Task: estimate the DFT-PBEsol result for AgAlScZn [F$\bar{4}$3m].
Answer: K$_0$ 101 GPa

Q: What does DFT (r2SCAN) give for AgAl$_2$Pd$_6$ [Fmmm]?
A: The K$_0$ is 164 GPa.